Computed values

- Ge, In_{Ge}, charge -1, defect conc. 1E20 cm-3, w/o free-carrier scattering: PBEsol (partly with r2SCAN force constants) + T-matrix and Boltzmann transport (remark: the same calculation in r2SCAN missed its lab check on dopants that give free carriers; the host's gap nearly or wholly closes in this functional) kL (T = 300 K, boundary scattering length 20 nm) 6.09 W/mK, kL (T = 300 K, boundary scattering length 100 nm) 11.6 W/mK, kL (T = 300 K, boundary scattering length 1000 nm) 20.2 W/mK
- amorphous SiO2, reaction Si-O + H2S → Si-SH + H-O of one molecule with one Si-O bond, at one 1.63 Å bond picked for a low transition state, with the attacked Si bonded to 4 O, and the leaving O to 2 Si at an angle of 117° to the bond: transition-state theory on r2SCAN+rVV10 (remark: not checked against measurements; a learned potential made the glass; no tunnelling or back reaction) log10(A/s⁻¹) at 900 °C (ZPE term included in A) 12.8
- HF on the bare rhodium (111) surface, undissociated, 1.01 molecules/nm²: vdW-DF2 (remark: the same calculation in r2SCAN+rVV10 missed its lab check) adsorption energy (negative if bound) -0.17 eV
- HfO2 (No. 29), Mg_{Hf}-Si_{Hf} pair, most stable geometry for each charge state: r2SCAN (remark: the supercell may bias an open shell's anisotropy; not checked against measurements) rate of change of the formation energy with equibiaxial tensile strain in (001), charge -3, Fermi level at the top of the valence band -122 meV/%, slope of defect formation energy vs. tensile strain, uniaxial stress along [100], charge -3, Fermi level at the valence band edge 17 meV/%
- pristine α-Al2O3(0001), ordered monolayer of the phosphonic acid C11H23O3P (R-PO(OH)2 → RPO3H* + H*, R = undec-10-enyl, H* on a surface anion), grafting density 2.56 molecules/nm², 1 per simulation cell: r2SCAN+rVV10 on rev-vdW-DF2 geometries (remark: this kind of calculation missed its lab check; such changes were mostly too negative; protons moved, so the layer isn't quite the equation's product; includes a rearrangement of the surface) work function shift relative to the uncoated surface, from the vacuum potential step in the absence of band bending -0.20 eV
- RbHg2 (No. 74), r2SCAN-relaxed structure, a < b < c: LAK resistivity–mean free path product for transport along a, constant-λ approximation 20.2 ×10⁻¹⁶ Ω m², b-axis ρ₀λ figure of merit in the constant-mean-free-path approximation 19.7 ×10⁻¹⁶ Ω m², (ρ₀λ)_c, constant mean free path 27.2 ×10⁻¹⁶ Ω m², ρ0λ from the directionally averaged conductivity in the constant-mean-free-path approximation 21.9 ×10⁻¹⁶ Ω m²
- InSb (No. 216), coherent (111) twin boundary, rotational twin: LDA on r2SCAN geometries potential energy offset for electrons across the fault, cation-face side minus anion-face side -0.003 eV
- bromine transfer from adsorbed SiH2Br to the Si-terminated (10-11) surface of hexagonal MoSi2 to form adsorbed SiH2: harmonic transition-state theory on r2SCAN+rVV10//rev-vdW-DF2 (remark: the same calculation in rev-vdW-DF2 missed its lab check on barriers) 200 °C forward rate constant, log10(k/s⁻¹) 12.0, 300 °C forward rate constant, log10(k/s⁻¹) 12.1, 400 °C forward rate constant, log10(k/s⁻¹) 12.1
- amorphous Si3N4 surface with 4.3 NH2 nm⁻² and 4.3 NH nm⁻², reaction [C11H19O2]* + Mo(CO)6 → [C11H19O2]Mo(CO)5* + CO at a full inhibitor layer of 2,2,6,6-tetramethyl-3,5-heptanedione (enol) (bound by Hthd + NH2* → C11H19O2* + NH3; 1.7 per nm²), less one molecule per cell,, 1.16 nm² periodic slab, gas held at 10 Pa: transition-state theory on r2SCAN+rVV10 (remark: not checked against measurements; its edge-sharing tetrahedra may be unusually reactive; one patch of a glass that a learned potential made; the reference layer relaxed to a lower form; the slab has a lower form; with estimated vibrations) log10 of the prefactor of the reaction from the adsorbed state in s⁻¹ at 250 °C 12.2, base-10 logarithm of the unimolecular rate constant from the adsorbed state in s⁻¹ at 250 °C -3.8
- TiN (No. 225), Si dissolved, rich limits from the elemental reference phases or the onset of spontaneous vacancy formation, neglecting secondary compound phases: RPBE on r2SCAN geometries (remark: the same calculation in r2SCAN missed its lab check) activation energy for Ti-vacancy-mediated diffusion at equilibrium under Ti-rich conditions, referenced to the most stable site 4.76 eV, Q (V_N mechanism, equilibrium, Ti-rich, from the most stable site) 3.63 eV, Q (V_Ti mechanism, equilibrium, N-rich, from the most stable site) 2.99 eV, activation energy for N-vacancy-mediated diffusion at equilibrium under N-rich conditions, referenced to the most stable site 8.93 eV
- MoH2(EtCp)2/CH3CH2OH thermal ALD process for Mo on Mo(110), doses: 10 Pa for 2 s then 100 Pa for 10 s, with 5 s purges: a mean-field microkinetic model on RPBE//rev-vdW-DF2 (worse than guessing on published processes) (remark: this model missed its lab check; the precursor already loosens a ligand as it lands; the model has no sink for the precursor's carbon, so any that stays limits growth; no growth of Mo, with solid Mo2C favoured; that may be false, as this functional puts deposition too far uphill; not yet steady) net Mo gain per ALD cycle at a substrate temperature of 200 °C 0.00 atoms/nm²
- decomposition of adsorbed SiH3Cl to adsorbed SiH2Cl and adsorbed H on silicon-terminated C54 TiSi2(111) with 10.3 preadsorbed chlorine atoms per square nanometer, 1.36 nm² surface supercell: harmonic transition-state theory on rev-vdW-DF2 (remark: this method missed its lab check on clean surfaces' barriers; the surface itself rearranges; the layer rearranges into a lower form than its reference; the layer has a lower arrangement that the search missed; counts from the reactant's rearranged layer; the top may be too high, as its layer is in a higher form than the reactant's; may include a further rebuilding of the surface) 200 °C forward rate constant, log10(k/s⁻¹) -2.5, 300 °C forward rate constant, log10(k/s⁻¹) -0.1, 400 °C forward rate constant, log10(k/s⁻¹) 1.5